Fe2PtPdNi2(110) surface (space group P4/mmm, no. 123), 11.1-Å-thick slab / DFT-PBEsol / electron work function: 4.96 eV
Zr2NbPd (space group P4/mmm), (110) surface, 9.5 Å film / optB88-vdW / electron work function: 4.26 eV
NiAs-type ScTe (space group P63/mmc), (11-20) surface, 10.1 Å film / hybrid DFT (HSE06) / electron work function: 3.27 eV
LuAuIn(10-10) surface (space group P-62m, no. 189), 13.3-Å-thick slab / DFT (r2SCAN) / electron work function: 3.84 eV
Ti2RuAu (space group P4/mmm), (110) surface, 10.7 Å film / DFT (r2SCAN) / electron work function: 4.32 eV
Nb4NiAs(101) surface (space group P4/mcc, no. 124), 7.8-Å-thick slab / mTASK / electron work function: 3.36 eV
SnPtO4 (space group Cmmm), (100) surface, 9.8 Å film / rSCAN / electron work function: 7.49 eV
Sc6Ir5Pt(010) surface (space group Cmmm, no. 65), 19.9-Å-thick slab / hybrid DFT (HSE06) / electron work function: 4.00 eV
HfCoGe2(100) surface (space group P4/nmm, no. 129), 11.3-Å-thick slab / r2SCAN+rVV10 / electron work function: 4.45 eV
YScSe2(11-20) surface (space group R3m, no. 160), 9.6-Å-thick slab / hybrid DFT (HSE06) / electron work function: 3.09 eV
CaMgGa3 (space group I-4m2), (100) surface, 4.2 Å film / DFT-PBEsol / electron work function: 3.45 eV
YNiZn3(010) surface (space group P21/m, no. 11), 8.0-Å-thick slab / DFT (r2SCAN) / electron work function: 3.73 eV
Sr2Au(001) surface (space group Pnnm, no. 58), 9.0-Å-thick slab / BLYP / electron work function: 2.43 eV
Mg2ZrTi, (110) surface slab, ca. 8 Å thick, outermost magnesium exchanged for silver / hybrid DFT (HSE06) (remark: doubtful: the cells may be in different spin or electronic states, so their differences needn't come from the stated change) / electron work function: 3.41 eV
TaMo10 (space group C2/m), (100) surface, 11.2 Å film / vdW-DF-C09 / electron work function: 3.52 eV
PdAu6In2(001) surface (space group C2/m, no. 12), 8.0-Å-thick slab / hybrid DFT (HSE06) / electron work function: 4.92 eV
L12 trinickel aluminide(311) surface, 5.3-Å-thick slab / DFT-PBEsol / electron work function: 4.59 eV
MnFe3Co(010) surface (space group Imm2, no. 44), 5.2-Å-thick slab / hybrid DFT (HSE06) / electron work function: 4.52 eV
Nb2Pt3 (space group Immm), (001) surface, 7.1 Å film / hybrid DFT (HSE06) / electron work function: 5.42 eV
YPd2Au8(100) surface (space group C2/m, no. 12), 14.4-Å-thick slab / r2SCAN+rVV10+SOC / electron work function: 4.81 eV
FeCo5(110) surface (space group P4/mmm, no. 123), 5.2-Å-thick slab / DFT-PBEsol / electron work function: 4.80 eV
CoFe, (110) surface slab, ca. 8 Å thick, outermost iron exchanged for ruthenium / DFT-PBEsol / electron work function: 5.02 eV
Co4PtNi2(11-20) surface (space group R3m, no. 160), 5.1-Å-thick slab / EV93 / electron work function: 3.97 eV
HfZn2Ga2(110) surface (space group Cmcm, no. 63), 7.6-Å-thick slab / DFT-PBEsol / electron work function: 4.02 eV